low-density amorphous InGaZnO₄ (5.24 g/cm³), O atom (bonded to 2 In and 2 Zn at 2.01 to 2.19 Å), pristine, quenched model 6 | DFT (r2SCAN) (remark: such values missed their lab check; a learned potential made the glass; the sign means little, as η is near 1) | NQCC C_Q for ¹⁷O: -1.79 MHz | EFG asymmetry parameter η: 0.91